- CaAgSb (P-62m): r2SCAN meta-GGA number of electrons in occupied 4d states per Ag atom 9.9, band center ε_4d − EF of occupied Ag states -5.36 eV, number of electrons in occupied 5s states per Sb atom 1.7, band center ε_5s − EF of occupied Sb states -10.03 eV, number of electrons in occupied 5p states per Sb atom 4.6, band center ε_5p − EF of occupied Sb states -2.97 eV
- Y2MgRh2 (Immm): r2SCAN meta-GGA maximum ρλ over the transport axes 19.5 ×10⁻¹⁶ Ω m²
- YAg2SnS4 (P2/m): r2SCAN meta-GGA mean Bader charge on silver atoms 0.50 e, mean Bader charge on yttrium atoms 2.02 e, mean Bader charge on tin atoms 1.31 e, mean Bader charge on sulfur atoms -1.08 e
- CaCuScS3 (P21/m): r2SCAN meta-GGA average atomic basin volume of calcium from Bader analysis 13.5 Å^3, average atomic basin volume of copper from Bader analysis 12.1 Å^3, average atomic basin volume of scandium from Bader analysis 10.0 Å^3, average atomic basin volume of sulfur from Bader analysis 27.1 Å^3
- NaCuZrSe3 (Pnma): r2SCAN meta-GGA electron effective mass along the b axis 0.35 mₑ, electron effective mass along a 3.7 mₑ, electron mass parallel to the c-axis 9.4 mₑ
- CoBiAs (P21/c): r2SCAN meta-GGA formation energy -0.06 eV/atom
- ZnP3 (Pmmn): r2SCAN meta-GGA optical absorption per unit volume of a small spherical particle in water between 400 and 700 nm 10 μm²/μm³, optical absorption per unit volume of a small spherical particle in water between 700 and 1350 nm 1.6 μm²/μm³
- MgNi6Sn (P-6m2): r2SCAN meta-GGA intraband plasma frequency 2.53 eV, RMS Fermi velocity 2.06 ×10⁵ m/s, ρ0λ product 17.7 ×10⁻¹⁶ Ω m², lowest free-carrier plasma energy 1.93 eV, ωp,max 3.44 eV, product of resistivity and electron mean free path along the most favourable axis 10.2 ×10⁻¹⁶ Ω m²
- ZrSeS (P3m1): r2SCAN+rVV10 shifted to the HSE06 gap zero-frequency electronic refractive index 3.06, ε_inf 9.37, real refractive index (589 nm) 4.25, Δn (long-wavelength limit) 0.508, Δn at 589 nm 1.315, photon energy hν at the 1 per micron onset of direct absorption 2.05 eV
- Li2NpO4 (Imma): r2SCAN meta-GGA electron DOS effective mass 9.9 mₑ, effective density of states at the conduction band edge at room temperature 7.8e+20 cm⁻³, energy separation to the next conduction band of the same spin 0.00 eV, hole density-of-states effective mass 30 mₑ, valence band effective density of states Nv at room temperature 4.1e+21 cm⁻³, E(VB) − E(VB−1) in the spin channel of the valence-band maximum 0.00 eV
- Ti3CSe3 (P21/m): r2SCAN meta-GGA reflectivity for light of wavelength 450 nm 37 %, reflectivity for light of wavelength 550 nm 37 %, reflectivity for light of wavelength 633 nm 38 %, reflectivity for light of wavelength 650 nm 38 %
- Rh4Pt5Cu (P4/mmm): r2SCAN meta-GGA reflectivity for light of wavelength 450 nm 72 %, reflectivity for light of wavelength 550 nm 76 %, reflectivity for light of wavelength 633 nm 78 %, reflectivity for light of wavelength 650 nm 78 %